First-principles data

According to rev-vdW-DF2, the band of the O-H stretch of OH bonded to Hf and Si (one mode per cell) at the reacting site after the step Hf-O-H* + Ti(OMe)4 → Hf-O-Ti(OMe)3* + MeOH (earlier: HfCl4 binds at O-H and loses Cl as HCl, then H2O replaces the grafted group's Cl with OH, releasing HCl (three times)) on α-cristobalite SiO2(101) slab bearing 4.9 single silanols (≡Si-OH) per square nanometer of surface (1.6 nm² cell) (remark: the product may have lower forms) has an average bond length for the stretching mode of 0.979 Å.